Task: estimate the DD-PBE0 on HSE06 geometries result for a vacancy of Si in 4H-SiC in P63mc (4H polytype, charge -2, spin 1, on the quasi-cubic site of Si, about Cs symmetry, nucleus: C with 3 Si at 1.83 Å, with the most spin) (remark: not fully relaxed).
Answer: A_iso(¹³C) 55.3 MHz, anisotropic ¹³C HFC A_aniso (A∥ = A_iso + 2A_aniso) 25.0 MHz and net unpaired spin inside the atomic Voronoi polyhedron 0.574 electrons

Task: estimate the B2GP-PLYP-D3(BJ)//ωB97X-D3(BJ) result for the gas-phase ion-pair formation e⁻ + Ni(CO)3(NCMe) → Ni(CO)2(NCMe)⁻ + CO⁺ + e⁻ (NCMe: acetonitrile) (remark: not checked against measurements).
Answer: thermochemical onset at 0 K 15.27 eV